orthorhombic TiV₄Pt₃ [Cmmm]; DFT-r2SCAN; D(E) averaged from about 0.2 eV below to about 0.2 eV above EF: 0.935 states/eV per atom
SrAg6As2 [P4/mmm], at 6 GPa; OFR2; D(E) averaged from about 0.2 eV below to about 0.2 eV above EF: 0.330 states/eV per atom
orthorhombic VTe₃ [Cmcm], pressure: 1 GPa; DFT (LDA); D(E) averaged from about 0.2 eV below to about 0.2 eV above EF: 0.502 states/eV per atom
Ni5TiS2 [I4/mmm]; r2SCAN+rVV10; D(E) averaged from about 0.2 eV below to about 0.2 eV above EF: 0.584 states/eV per atom